First-principles data

ωB97X-D3(BJ) run on gaseous Sn(tBu)(NMe2)3⁻, doublet, anion of: (tert-butyl)tris(dimethylamido)tin finished: maximum spin population on an individual dimethylamide ligand from Hirshfeld analysis = 0.24
ωB97X-D3(BJ) run on gaseous Si(NMe2)2(OMe), name: bis(dimethylamido)(methoxo)silicon finished: maximum spin population on an individual dimethylamide ligand from Hirshfeld analysis = 0.13, Hirshfeld spin population on the methoxy ligand = 0.10